First-principles data

Q: What does r2SCAN+rVV10 give for the (010) face of InAsO4 (indium arsenate) (space group Pbcn, orthorhombic)?
A: The electron affinity χ from a semilocal functional is 6.35 eV and the semi-local DFT ionization potential (IP) is 8.81 eV.

Task: estimate the r2SCAN result for Cr4AlB5 (space group Cmcm).
Answer: volume per atom 8.7 Å³ per atom

Q: What does r2SCAN give for PtCd4 (space group Im-3m, cubic) (non-spin-polarized)?
A: The ΔHf is -0.26 eV per atom.

Q: What does HSE06 give for Y3IrO6 (space group P21/c)?
A: The computed smallest direct gap is 3.80 eV and the ρ is 7.30 g cm⁻³.

Q: What does r2SCAN give for FeCo7Cu2Te2 (space group P-3m1, trigonal)?
A: The shear modulus is 25 GPa and the Young's modulus (Y) is 66 GPa.

Task: estimate the a learned potential, on slabs that it relaxed and DFT didn't result for honeycomb-ordered Na3Ni2SbO6.
Answer: Wulff-averaged surface energy from slabs optimized by a machine learning interatomic potential without DFT relaxation 1.08 J m⁻², Wulff area fraction of the main facet family from slabs relaxed with a machine-learning potential but not with DFT 47 %, flatness of the equilibrium crystal shape from slabs relaxed with a machine-learning potential rather than DFT 1.03, elongation of the Wulff polyhedron based on surface slabs relaxed by a machine-learned force field instead of DFT 1.03 and Wulff particle sphericity Ψ (surface slabs relaxed by a machine-learning force field, not DFT) 0.89

Q: What does r2SCAN+U ΔSCF, scaled to measurement give for Li2LuSiN3 (space group C2/m, monoclinic)?
A: The predicted lowest Ce³⁺ 4f → 5d excitation energy is 2.16 eV.

Q: What does r2SCAN give for B2TeO6 (space group R-3, rhombohedral)?
A: The ρ is 3.89 g cm⁻³, the E_hull (compound itself excluded from the hull) is 35 meV per atom and the atomization energy per atom is 5.31 eV per atom.